Calculations on the gas-phase reaction Al(CH3CH(CH2)CH3)F2 → AlF2 + CH3CH(CH2)CH3 with rev-vdW-DF2//PBE0-D3(BJ) (remark: not checked against measurements) yield a reaction enthalpy Δ_rH at T = 298 K of 314.5 kJ/mol. With PW6B95-D3(BJ)//ωB97X-D3(BJ), we obtain for SiH₃N(CH₃)₂ + HCl → SiH₂ClN(CH₃)₂ + H₂ (gas-phase protonolysis) an enthalpy change of the reaction at 298 K of -103.4 kJ/mol. With ωB97M-V//PBE0-D3(BJ), we obtain for the gas-phase reaction SiMe3(OtBu) → SiMe3(OH) + Me2C=CH2 (remark: not checked against measurements) a reaction enthalpy ΔH_r at T = 298 K of 58.6 kJ/mol, a ΔG_r at 298 K and 1 bar of 3 kJ/mol, a ΔG_r at 500 K and 1 bar of -36 kJ/mol and a ΔG_r at 700 K and 1 bar of -76 kJ/mol. Calculations on the gas-phase reaction CH3CH2OH + Si(OCH3)(OSiH3)3 → CH3OH + Si(OSiH3)3(OCH2CH3) (second reactant: a molecular model of a methoxy group; surface modeled: silica) with r²SCAN-D4//ωB97X-D3(BJ) (remark: not checked against measurements) yield an enthalpy change of the reaction at 298 K of -1.3 kJ/mol. Calculations on the gas-phase reaction Rh(C5Me5)(CO)2 + H2 → RhH(CO)2 + C5Me5H with r²SCAN-D4//PBE0-D3(BJ) (remark: not checked against measurements) yield a reaction enthalpy ΔH_r at T = 298 K of 190.3 kJ/mol. Calculations on SiCl(CH₃)₃ + HI → SiI(CH₃)₃ + HCl (gas-phase protonolysis) with ωB97M-V//ωB97X-D3(BJ) yield an enthalpy change of the reaction at 298 K of 17.7 kJ/mol, a Gibbs free energy of reaction at 100 °C and 1 bar of 18.2 kJ/mol, a Gibbs free energy of reaction at 200 °C and 1 bar of 18.3 kJ/mol, a Gibbs free energy of reaction at 300 °C and 1 bar of 18.4 kJ/mol and a Gibbs free energy of reaction at 400 °C and 1 bar of 18.6 kJ/mol. Calculations on the Ga(CH₃CH)(C₂H₅)₂ + H₂ abstraction channel of the gas-phase H + Ga(C₂H₅)₃ reaction with r²SCAN-D4//ωB97X-D3(BJ) yield an enthalpy change of the reaction at 298 K of -57.5 kJ/mol. Calculations on the gas-phase reaction Y(EtCp)3 + NH3 → Y(EtCp)2(NH2) + EtCpH with r²SCAN-D4//PBE0-D3(BJ) (remark: not checked against measurements) yield a reaction enthalpy ΔH_r at T = 298 K of 79.0 kJ/mol. With ωB97M-V//PBE0-D3(BJ), we obtain for the gas-phase reaction Pt(MeCp)(CH3)3 → Pt(MeCp)(CH2)(CH3) + CH4 (remark: not checked against measurements) a reaction enthalpy Δ_rH at T = 298 K of 92.6 kJ/mol. With ωB97M-V//ωB97X-D3(BJ), we obtain for the gas-phase reaction Si(CH3)2(N(CH3)2)2 + cyclo[OSiH2OSiH2] → Si(CH3)2(N(CH3)2)(OSiH2OSiH2N(CH3)2) (second reactant: a molecular model of a siloxane ring of two Si; surface modeled: silica) (remark: not checked against measurements) an enthalpy change of the reaction at 298 K of -163.7 kJ/mol, a Gibbs free energy of reaction at 100 °C and 1 bar of -104.3 kJ/mol, a Gibbs free energy of reaction at 200 °C and 1 bar of -87.4 kJ/mol, a Gibbs free energy of reaction at 300 °C and 1 bar of -70.5 kJ/mol and a Gibbs free energy of reaction at 400 °C and 1 bar of -53.5 kJ/mol. Calculations on the gas-phase reaction Ni(PF3)4 → Ni(PF3)3 + PF3 with r²SCAN-D4//PBE0-D3(BJ) (remark: the same calculation in ωB97M-V missed its lab check) yield a reaction enthalpy Δ_rH at T = 298 K of 173.4 kJ/mol. With CCSD(T)//ωB97X-D3(BJ), we obtain for the gas-phase ligand exchange NiCl2 + BH3 → NiHCl + BH2Cl (remark: not checked against measurements; a large T1 diagnostic) an enthalpy change of the reaction at 298 K of 50.6 kJ/mol. With ωB97M-V//PBE0-D3(BJ), we obtain for the gas-phase reaction SiH3Ph → SiH2 + C6H6 (remark: not checked against measurements) a reaction enthalpy ΔH_r at T = 298 K of 219.4 kJ/mol, a ΔG_r at 298 K and 1 bar of 178 kJ/mol, a ΔG_r at 500 K and 1 bar of 149 kJ/mol and a ΔG_r at 700 K and 1 bar of 120 kJ/mol. Calculations on the gas-phase abstraction SiH2Cl2 + H → SiH2Cl + HCl with r²SCAN-D4//ωB97X-D3(BJ) yield an enthalpy change of the reaction at 298 K of 24.8 kJ/mol. Calculations on the gas-phase reaction HCOOH → HCO + OH with r²SCAN+rVV10//PBE0-D3(BJ) (remark: not checked against measurements) yield a reaction enthalpy Δ_rH at T = 298 K of 448.8 kJ/mol. With CCSD(T)//PBE0-D3(BJ), we obtain for the gas-phase reaction CdMe2 + HF → CdMeF + CH4 (remark: not checked against measurements) a reaction enthalpy ΔH_r at T = 298 K of -75.8 kJ/mol.